r2SCAN+rVV10 run on tetragonal AgZn2AlO4 (I-42m) finished: hole effective mass (harmonic mean over directions) = 2.176 m₀